Computed values

Q: What does DFT (PBEsol) give for polar orthorhombic (Pca21) ZrO2 with Er on 6.25% of the cation sites and compensating vacancies on 1.56% of the O sites ((001) film at -2% biaxial strain, one quasi-random Zr30Er2O63 cell) (remark: not checked against measurements)?
A: The cell length a is 5.159 Å, the lattice parameter b is 4.963 Å and the unit-cell edge c is 5.170 Å.

Task: estimate the DFT-LDA result for silicon-doped Hf0.5Zr0.5O2 in the polar Pca2_1 phase, Si on 6.25% of cation sites ((111) film at 0% biaxial strain, one quasi-random Hf15Zr15Si2O64 cell) (remark: not checked against measurements).
Answer: cell length a 5.216 Å, lattice parameter b 4.981 Å and unit-cell edge c 4.987 Å

Task: estimate the r2SCAN meta-GGA result for Zn/Ti co-substituted wurtzite GaN with cation-site fractions of 25% Zn and 25% Ti (stress-free, one quasi-random Ga24Zn12Ti12N48 cell) (remark: not checked against measurements).
Answer: cell length a 3.231 Å and unit-cell edge c 5.197 Å

Q: What does r2SCAN meta-GGA give for orthorhombic zirconium copper silicide (ZrCuSi) in #62 (axes b < a < c)?
A: The cell length a is 6.508 Å, the b is 3.923 Å and the unit-cell edge length c is 7.250 Å.

Q: What does r²SCAN+rVV10 give for the 8-formula-unit CaTiO3 perovskite supercell with 4 Zr substituted for Ti (one quasi-random cell, stress-free, space group P1, pseudocubic axes a ≤ b ≤ c) (remark: not checked against measurements)?
A: The a-axis length is 3.909 Å, the b is 3.910 Å, the cell parameter along the c axis is 3.924 Å, the V/Z is 59.96 Å³, the mean metal–anion–metal bridging angle between octahedra is 148.7 deg and the maximum absolute deviation of the lattice angles α, β, γ from 90° is 1.6 deg.

Q: What does r²SCAN+rVV10 give for anatase TiO2 with 1 Pb for Ti and 1 O vacancy in 8 formula units (lowest arrangement found, stress-free, space group Cm, the ideal anatase cell's axes a ≤ b) (remark: not checked against measurements; the anatase cell is partly reconstructed)?
A: The a-axis length is 3.625 Å, the b is 3.829 Å, the cell parameter along the c axis is 10.580 Å, the V/Z is 36.33 Å³ and the maximum absolute deviation of the lattice angles α, β, γ from 90° is 8.2 deg.

Task: estimate the r²SCAN+rVV10 result for polar orthorhombic (Pca21) ZrO2 with Sr on 6.25% of the cation sites and compensating vacancies on 3.12% of the O sites ((001) film at +2% biaxial strain, one quasi-random Zr30Sr2O62 cell) (remark: not checked against measurements).
Answer: cell length a 5.399 Å, lattice parameter b 5.168 Å and unit-cell edge c 5.073 Å

Task: estimate the DFT-LDA result for Be-substituted polar orthorhombic ZrO2 with Be on 3.12% of cation sites and 1.56% of the O sites vacant to compensate it ((001) film at 0% biaxial strain, one quasi-random Zr31BeO63 cell) (remark: not checked against measurements).
Answer: cell length a 5.208 Å, lattice parameter b 5.034 Å and unit-cell edge c 5.027 Å